DFT results

r2SCAN+U predicts that NaPuMoO4(SO4) (space group I-4) has an electric field gradient Vzz at Na of 0.29 ×10²¹ V/m², a ηQ(Na) of 0.25, a magnitude of CQ(Na) of 0.740 MHz, a highest nuclear quadrupole resonance frequency of sodium of 0.374 MHz, an electric field gradient Vzz at Mo of 5.55 ×10²¹ V/m² and a ηQ(Mo) of 0.16.

r2SCAN meta-GGA gives NbRhZn (space group P63/mmc) an electric field gradient Vzz at Zn of 2.19 ×10²¹ V/m², a ηQ(Zn) of 0.00, a magnitude of CQ(Zn) of 6.46 MHz and a highest nuclear quadrupole resonance frequency of zinc of 1.94 MHz.

r2SCAN meta-GGA gives calcium tin oxide (space group R-3) an electric field gradient Vzz at Ca of 0.80 ×10²¹ V/m², a ηQ(Ca) of 0.00, a magnitude of CQ(Ca) of 0.788 MHz, a highest nuclear quadrupole resonance frequency of calcium of 0.169 MHz, an electric field gradient Vzz at Sn of 3.14 ×10²¹ V/m² and a ηQ(Sn) of 0.00.

r2SCAN+rVV10 gives C20H10ClN5OS (space group P-1) an electric field gradient Vzz at O of -13.6 ×10²¹ V/m², a ηQ(O) of 0.25, a magnitude of CQ(O) of 8.44 MHz, a highest nuclear quadrupole resonance frequency of oxygen of 2.50 MHz, an electric field gradient Vzz at S of 18.5 ×10²¹ V/m² and a ηQ(S) of 0.71.

r2SCAN meta-GGA gives NbZnGa2 (space group I-4m2) an electric field gradient Vzz at Nb of -3.74 ×10²¹ V/m², a ηQ(Nb) of 0.00, a magnitude of CQ(Nb) of 28.9 MHz, a highest nuclear quadrupole resonance frequency of niobium of 4.82 MHz, an electric field gradient Vzz at Zn of -3.09 ×10²¹ V/m² and a ηQ(Zn) of 0.00.

r2SCAN+rVV10 gives Ag2GaSnSe4 (space group I-4) an electric field gradient Vzz at Se of -16.9 ×10²¹ V/m² and a ηQ(Se) of 0.82.

r2SCAN meta-GGA predicts that Ca4Cu3Ge (space group Pmm2) has an electric field gradient Vzz at Ge of 7.68 ×10²¹ V/m², a ηQ(Ge) of 0.39, a magnitude of CQ(Ge) of 36.4 MHz and a highest nuclear quadrupole resonance frequency of germanium of 5.99 MHz.

r2SCAN meta-GGA predicts that BaIrCu2 (space group R3m) has an electric field gradient Vzz at Ba of -14.5 ×10²¹ V/m², a ηQ(Ba) of 0.00, a magnitude of CQ(Ba) of 82.6 MHz and a highest nuclear quadrupole resonance frequency of barium of 41.3 MHz.

r2SCAN+rVV10 gives BaYSe2 (space group R-3m) an electric field gradient Vzz at Se of -0.94 ×10²¹ V/m² and a ηQ(Se) of 0.00.

r2SCAN meta-GGA gives SnTa2O6 (space group C2/m) an electric field gradient Vzz at Sn of 3.92 ×10²¹ V/m², a ηQ(Sn) of 0.21, an electric field gradient Vzz at Ta of -14.0 ×10²¹ V/m², a ηQ(Ta) of 0.22, a magnitude of CQ(Ta) of 1072 MHz and a highest nuclear quadrupole resonance frequency of tantalum of 229 MHz.

r2SCAN meta-GGA gives LaPdSbO6 (space group P312) an electric field gradient Vzz at La of -12.6 ×10²¹ V/m², a ηQ(La) of 0.00, a magnitude of CQ(La) of 62.9 MHz, a highest nuclear quadrupole resonance frequency of lanthanum of 13.5 MHz, an electric field gradient Vzz at Sb of 4.80 ×10²¹ V/m² and a ηQ(Sb) of 0.00.

r2SCAN meta-GGA predicts that Mg5InSn6 (space group Immm) has an electric field gradient Vzz at In of -2.04 ×10²¹ V/m², a ηQ(In) of 0.97, a magnitude of CQ(In) of 38.0 MHz and a highest nuclear quadrupole resonance frequency of indium of 5.83 MHz.

r2SCAN meta-GGA gives CaPd2F11 (space group I4/mcm) an electric field gradient Vzz at Ca of 1.20 ×10²¹ V/m², a ηQ(Ca) of 0.00, a magnitude of CQ(Ca) of 1.19 MHz and a highest nuclear quadrupole resonance frequency of calcium of 0.255 MHz.

r2SCAN meta-GGA predicts that Y2Rh5GeB2 (space group P4/mbm) has an electric field gradient Vzz at Y of -7.29 ×10²¹ V/m², a ηQ(Y) of 0.88, an electric field gradient Vzz at Ge of 7.02 ×10²¹ V/m², a ηQ(Ge) of 0.00, a magnitude of CQ(Ge) of 33.3 MHz and a highest nuclear quadrupole resonance frequency of germanium of 5.54 MHz.

r2SCAN+rVV10 predicts that C8H18F6O6P2S2 (space group R-3m) has an electric field gradient Vzz at P of 4.72 ×10²¹ V/m², a ηQ(P) of 0.00, an electric field gradient Vzz at O of 11.8 ×10²¹ V/m², a ηQ(O) of 0.35, a magnitude of CQ(O) of 7.28 MHz and a highest nuclear quadrupole resonance frequency of oxygen of 2.13 MHz.

r2SCAN meta-GGA predicts that Dy2Zn(SO4)2(TeO3)2 (space group P-1) has an electric field gradient Vzz at Zn of -4.86 ×10²¹ V/m², a ηQ(Zn) of 0.73, a magnitude of CQ(Zn) of 14.3 MHz, a highest nuclear quadrupole resonance frequency of zinc of 3.97 MHz, an electric field gradient Vzz at Te of -49.3 ×10²¹ V/m² and a ηQ(Te) of 0.15.

r2SCAN+rVV10 gives BaIr (space group P63/mmc) an electric field gradient Vzz at Ba of -4.58 ×10²¹ V/m², a ηQ(Ba) of 0.00, a magnitude of CQ(Ba) of 26.1 MHz and a highest nuclear quadrupole resonance frequency of barium of 13.1 MHz.

r2SCAN meta-GGA gives YFeC2 (space group Cc) an electric field gradient Vzz at Y of -2.28 ×10²¹ V/m², a ηQ(Y) of 0.77, an electric field gradient Vzz at Fe of 9.30 ×10²¹ V/m² and a ηQ(Fe) of 0.74.

r2SCAN+rVV10 gives Sr2CaInN (space group P4/mmm) an electric field gradient Vzz at Sr of -16.3 ×10²¹ V/m², a ηQ(Sr) of 0.15, a magnitude of CQ(Sr) of 120 MHz, a highest nuclear quadrupole resonance frequency of strontium of 19.9 MHz, an electric field gradient Vzz at Ca of -10.4 ×10²¹ V/m² and a ηQ(Ca) of 0.00.

r2SCAN meta-GGA gives YRh4Al3 (space group R-3m) an electric field gradient Vzz at Y of -2.48 ×10²¹ V/m² and a ηQ(Y) of 0.00.

r2SCAN meta-GGA gives Be4TeO7 (space group F-43m) an electric field gradient Vzz at Be of 0.048 ×10²¹ V/m², a ηQ(Be) of 0.00, a magnitude of CQ(Be) of 0.061 MHz, a highest nuclear quadrupole resonance frequency of beryllium of 0.031 MHz and an electric field gradient Vzz at Te of 0.00 ×10²¹ V/m².

r2SCAN+U predicts that NaLiCrCl6 (space group P312) has an electric field gradient Vzz at Na of -0.09 ×10²¹ V/m², a ηQ(Na) of 0.00, a magnitude of CQ(Na) of 0.221 MHz, a highest nuclear quadrupole resonance frequency of sodium of 0.111 MHz, an electric field gradient Vzz at Li of 0.01 ×10²¹ V/m² and an electric field gradient Vzz at Cr of 2.00 ×10²¹ V/m².

r2SCAN meta-GGA predicts that Fe2MnAl (space group Immm) has an electric field gradient Vzz at Fe of -3.18 ×10²¹ V/m², a ηQ(Fe) of 0.70, an electric field gradient Vzz at Mn of -2.62 ×10²¹ V/m², a ηQ(Mn) of 0.92, a magnitude of CQ(Mn) of 20.9 MHz and a highest nuclear quadrupole resonance frequency of manganese of 5.60 MHz.

r2SCAN meta-GGA gives V4ZnC2Sb (space group P-6m2) an electric field gradient Vzz at Zn of -7.63 ×10²¹ V/m², a ηQ(Zn) of 0.04, a magnitude of CQ(Zn) of 22.5 MHz, a highest nuclear quadrupole resonance frequency of zinc of 6.75 MHz, an electric field gradient Vzz at C of 0.26 ×10²¹ V/m² and a ηQ(C) of 0.18.

r2SCAN meta-GGA gives Y3Cu4Ge4 (space group Immm) an electric field gradient Vzz at Cu of -1.75 ×10²¹ V/m², a ηQ(Cu) of 0.67, a magnitude of CQ(Cu) of 9.33 MHz and a highest nuclear quadrupole resonance frequency of copper of 5.01 MHz.

r2SCAN meta-GGA predicts that Ni2Pd4P3 (space group Amm2) has an electric field gradient Vzz at Ni of -1.22 ×10²¹ V/m², a ηQ(Ni) of 0.19, a magnitude of CQ(Ni) of 4.78 MHz and a highest nuclear quadrupole resonance frequency of nickel of 2.41 MHz.

r2SCAN+rVV10 predicts that C8H20N2O9 (space group C2/c) has an electric field gradient Vzz at N of 2.51 ×10²¹ V/m², a ηQ(N) of 0.34, a magnitude of CQ(N) of 1.24 MHz and a highest nuclear quadrupole resonance frequency of nitrogen of 1.04 MHz.

r2SCAN+rVV10 predicts that C18H12N6O4Zn (space group C2) has an electric field gradient Vzz at Zn of 2.67 ×10²¹ V/m², a ηQ(Zn) of 0.10, a magnitude of CQ(Zn) of 7.87 MHz and a highest nuclear quadrupole resonance frequency of zinc of 2.35 MHz.

r2SCAN meta-GGA predicts that Y3TiO5(OH)3 (space group P21/m) has an electric field gradient Vzz at Ti of 2.87 ×10²¹ V/m², a ηQ(Ti) of 0.50, a magnitude of CQ(Ti) of 17.2 MHz and a highest nuclear quadrupole resonance frequency of titanium of 3.58 MHz.

r2SCAN meta-GGA predicts that Pr2O2(CN2) (space group P-3m1) has an electric field gradient Vzz at N of 1.36 ×10²¹ V/m², a ηQ(N) of 0.00, a magnitude of CQ(N) of 0.671 MHz and a highest nuclear quadrupole resonance frequency of nitrogen of 0.503 MHz.

r2SCAN meta-GGA predicts that Li2IrO4 (space group C2/m) has an electric field gradient Vzz at Li of -0.11 ×10²¹ V/m², a ηQ(Li) of 0.33, a magnitude of CQ(Li) of 0.107 MHz and a highest nuclear quadrupole resonance frequency of lithium of 0.055 MHz.

r2SCAN meta-GGA predicts that CrFe2Ir (space group I-4m2) has an electric field gradient Vzz at Cr of -2.17 ×10²¹ V/m², a ηQ(Cr) of 0.00, a magnitude of CQ(Cr) of 7.85 MHz and a highest nuclear quadrupole resonance frequency of chromium of 3.93 MHz.